First-principles data

DFT-PBEsol predicts that Sn5ZnP2BiAs (Amm2, No. 38) has a DOS within ~0.2 eV of E_F of 0.439 states/eV per atom.
r2SCAN+D3(BJ) gives LuYIn2O6 (Imm2, No. 44) a lowest optical-branch frequency at the BZ center (negative for an imaginary mode) of -127.7 cm^-1, an average ε_∞ of 4.182 and a directionally averaged long-wavelength refractive index of 2.045.
HSE03 gives a sheet of Re2S3Se (remark: doubtful: this k-mesh is coarse for a metal) an electron work function of 4.81 eV.
TPSS predicts that In3PAsSb (Imm2, No. 44) (biaxial ε_∥ = +0.75%, (001) plane) has an atomic volume of 30.5 Å3/atom.